DFT results

SevenNet-0 (machine-learned potential) run on ordered Ta0.75Nb0.25CoSi in #215 finished: enthalpy of formation = -0.52 eV atom⁻¹
hybrid DFT (HSE06) run on Ca2PtPd in #225 (remark: doubtful: it includes the strain energy of another functional's geometry) finished: enthalpy of formation = -0.84 eV atom⁻¹
WC run on Pb2AlNbO6 in #225 finished: enthalpy of formation = -2.21 eV atom⁻¹
DFT-PBEsol run on 2H-CuAlO2 in P63/mmc finished: enthalpy of formation = -2.16 eV atom⁻¹
DFT-PBEsol run on MgFe2O3 in #12 (remark: not the ground state) finished: enthalpy of formation = -1.46 eV atom⁻¹
PET-MAD-S 1.6 (machine-learned potential) run on RbIn2TlSe4 in P-6m2 finished: enthalpy of formation = -0.86 eV atom⁻¹
vdW-DF3-opt1 run on RuGeSi in P-62m finished: enthalpy of formation = 0.04 eV atom⁻¹
OFR2 run on YAu2Ge2 in #139 finished: enthalpy of formation = -0.48 eV atom⁻¹